Computed values

| formula | case | theory | remark | result |
|---|---|---|---|---|
| initially bare amorphous InGaZnO4, after replacing 6.0 O per nm² by S | 1.16 nm² cell | r2SCAN+rVV10 | a rebuilt layer, which a real surface needn't reach; one patch of a glass that a learned potential made | number of broken back bonds per cell 1 |
| gas-phase reaction MoOCl4 + H2O → MoOCl3(OH) + HCl | - | r2SCAN-D4//PBE0-D3(BJ) | not checked against measurements | enthalpy change of the reaction at 298 K 6.6 kJ mol⁻¹ |